First-principles data

vdW-DF-C09 gives CoNiGeSi3 [R3m, No. 160] (+1.6% [0001] uniaxial strain) a density of states within about 0.2 eV of the Fermi energy of 0.195 states/eV per atom, a strain energy of 2.024 meV per atom and a uniaxial stress (tension positive) of 2.802 GPa.

mBEEF predicts that TaW2Mo5 [I4/mmm, No. 139] has a density of states within about 0.2 eV of the Fermi energy of 0.474 states/eV per atom.

rev-vdW-DF2 predicts that Ti4WZn3 [P4/mmm, No. 123] has a density of states within about 0.2 eV of the Fermi energy of 0.735 states/eV per atom.

r2SCAN-L gives 2H-TaS2 [P63/mmc] (+1.5% uniaxial strain along [1-100]) a density of states within about 0.2 eV of the Fermi energy of 0.812 states/eV per atom.

optPBE-vdW predicts that Hf2Zr2N3 [I4/mmm] has a density of states within about 0.2 eV of the Fermi energy of 0.478 states/eV per atom.

PBEsol gives Zr3TiO [Pm-3m, No. 221] a density of states within about 0.2 eV of the Fermi energy of 0.839 states/eV per atom, a modulus of rigidity (Hill average) of 73.47 GPa, a Hill-averaged Young's modulus of 188.3 GPa, an elastic stiffness coefficient c11 of 237.2 GPa, an elastic stiffness coefficient c12 of 96.78 GPa and an elastic stiffness coefficient c44 of 75.74 GPa.

BEEF-vdW predicts that LaYRu2Co2B4 [C222] (-0.75% uniaxial strain along [100]) has a density of states within about 0.2 eV of the Fermi energy of 0.317 states/eV per atom, a strain energy of 0.795 meV per atom and a uniaxial stress (tension positive) of -2.117 GPa.

MS-PBEl predicts that MgFeNi2C [P4/mmm, No. 123] (-0.5% [100] uniaxial strain) has a density of states within about 0.2 eV of the Fermi energy of 0.629 states/eV per atom, an electron spin polarization in an energy window around EF of 42.23 % and a maximum local spin moment of 1.803 μB.

PBEsol gives IrRuCuAl [F-43m, No. 216] a density of states within about 0.2 eV of the Fermi energy of 1.144 states/eV per atom, an average Fermi velocity of 3.389 10⁵ m/s, a modulus of rigidity (Hill average) of 109.1 GPa, a Hill-averaged Young's modulus of 284.5 GPa, an elastic stiffness coefficient c11 of 318.3 GPa and an elastic stiffness coefficient c12 of 204.7 GPa.

LDA gives A15 V3Au [Pm-3n] (+2.4% biaxial strain in the (001) plane) (remark: doubtful: the average over energy may be far from the value at the Fermi level itself, and can even change the other way) a density of states within about 0.2 eV of the Fermi energy of 1.772 states/eV per atom.

PBEsol predicts that HfTiC [Fmmm, No. 69] (with the lattice vectors of HfMoC) has a density of states within about 0.2 eV of the Fermi energy of 0.598 states/eV per atom, a free-carrier plasma energy averaged over all directions of 4.154 eV and a ρ × λ (directional average) of 11.29 10⁻¹⁶ Ω m².

r²SCAN gives PtCdAg2 [P4mm] a density of states within about 0.2 eV of the Fermi energy of 0.273 states/eV per atom, an average Fermi velocity of 10.59 10⁵ m/s, a free-carrier plasma energy averaged over all directions of 7.147 eV, a Drude ħω_p (ab-plane component) of 7.058 eV, a ħω_p,c of 7.323 eV and a ρ × λ (directional average) of 10.90 10⁻¹⁶ Ω m².

PBEsol gives ZrAgAl [P-6m2, No. 187] (+0.75% [0001] uniaxial strain) a density of states within about 0.2 eV of the Fermi energy of 0.693 states/eV per atom, an average Fermi velocity of 3.596 10⁵ m/s, a strain energy of 0.046 meV per atom and a uniaxial stress (tension positive) of 0.588 GPa.

SCAN predicts that Y2Ir2In [Immm, No. 71] (-3% biaxial strain parallel to (100)) has a density of states within about 0.2 eV of the Fermi energy of 0.669 states/eV per atom.

LDA gives BaSi2 [I41/amd, No. 141] a density of states within about 0.2 eV of the Fermi energy of 0.322 states/eV per atom.

SCAN gives WSeTe [C2/m] (-3% biaxial strain in the (100) plane) a density of states within about 0.2 eV of the Fermi energy of 0.260 states/eV per atom.